First-principles data

moissanite-6H (SiC) (initial space group P63mc, form 2) was studied in r2SCAN, where its ΔE_f equals -0.4 eV per atom. Measurements on it find a formation enthalpy of -65.2 kJ/mol (6H, 298 K). SrCa2MgSn2 (No. 31) was studied in PBE, where its ΔE_f equals -0.5 eV per atom. Within PBE, HfSi2O6 (No. 21) (remark: doubtful: it includes the strain energy of another functional's geometry) is found to have a ΔE_f of -3.0 eV per atom. Within PBEsol, Fe9Pt2Pd (No. 123) (remark: doubtful: it includes the strain energy of another functional's geometry) is found to have a ΔE_f of 0.0 eV per atom. Within PBEsol, ScZn2Te3H (No. 187) is found to have a ΔE_f of -0.5 eV per atom. Within PBE, Zr2TiVC4 (No. 47) is found to have a ΔE_f of -0.7 eV per atom. Within PBE, Hf3Zn (No. 25) is found to have a ΔE_f of 0.0 eV per atom. Within r2SCAN, GaAlBP3 (P3m1) is found to have a ΔE_f of -0.3 eV per atom. GaScCl6 (R3) was studied in PET-OMat-S+D3(BJ) (machine-learned potential), where its ΔE_f equals -1.9 eV per atom. In6Ga2Te3Se5 (No. 6) was studied in SCAN (remark: doubtful: it includes the strain energy of another functional's geometry), where its ΔE_f equals -0.5 eV per atom. Al3AsSb2 (No. 156) was studied in PBEsol, where its ΔE_f equals -0.2 eV per atom. HfCoSi4 (No. 38) was studied in PBE (remark: doubtful: it includes the strain energy of another functional's geometry), where its ΔE_f equals -0.2 eV per atom. Within rev-vdW-DF2, TaW2MoTe8 (No. 25) is found to have a ΔE_f of -0.2 eV per atom. Within PBEsol+D3(BJ), a nanosheet of Ca2SnSe6O (remark: doubtful: it includes the strain energy of another functional's geometry) is found to have a ΔE_f of -0.5 eV per atom. Within MACE-MPA-0 (machine-learned potential), ErNi4In (F-43m) is found to have a ΔE_f of -0.4 eV per atom. Ge2HfTiO6 (I4mm) was studied in MACE-MPA-0 (machine-learned potential), where its ΔE_f equals -2.4 eV per atom.